DFT results

Calculations on hexagonal CuPtBa2Sb2 (P-6m2, no. 187) with DFT-PBEsol yield a DOS within ~0.4 eV of EF of 0.445 states/eV per atom.

Calculations on rhombohedral Sc2GeS (R-3m, no. 166) with optB88-vdW yield a DOS within ~0.4 eV of EF of 0.349 states/eV per atom.

With HISS+SOC, we obtain for O1-nickel dioxide an average electron effective mass of 0.83 m_e.

With SevenNet-l3i5 (machine-learned potential), we obtain for monoclinic Cu4PbCaO6 (P21/m, no. 11) ((2,2) superlattice) a Voigt–Reuss–Hill shear modulus of 21.07 GPa, a polycrystalline Young's modulus (Hill) of 56.36 GPa, a Poisson's ratio (Voigt–Reuss–Hill average) of 0.337, a polycrystalline longitudinal sound velocity of 3.742 km/s, a S-wave velocity of the polycrystalline material of 1.854 km/s and a Debye temperature derived from elastic moduli of 260.3 K.